Computed values

DFT-PBEsol predicts that VPd2Au (P4/mmm) (-0.75% uniaxial strain along [100]) (remark: without LO-TO splitting) has a highest Γ-point phonon frequency of 283 cm⁻¹.
DFT-r2SCAN gives ordered Ta0.5Nb0.5As2 (Cm) (+1.5% uniaxial strain along [001]) (remark: without LO-TO splitting) a highest Γ-point phonon frequency of 279 cm⁻¹.
DFT-PBEsol predicts that Al3N2As (P63mc) (remark: without LO-TO splitting) has a highest Γ-point phonon frequency of 690 cm⁻¹.
DFT-r2SCAN gives CaGa2TiO6 (R3) (remark: without LO-TO splitting) a highest Γ-point phonon frequency of 707 cm⁻¹.